We ran LAK on r²SCAN geometries on a Zn atom (bonded to 4 O; 3.61 Å from the defect) (the higher in coupling of 2 such) at interstitial H (charge +1; as a hydroxyl; nearest metals In at 2.6 Å, In at 2.6 Å, Ga at 2.8 Å, Zn at 3.4 Å and In at 3.5 Å) in a-InGaZnO₄ at a low density of 4.75 g/cm³ (remark: such values missed their lab check; a learned potential made the glass) and found that its ⁶⁷Zn quadrupolar coupling constant C_Q is 27.0 MHz.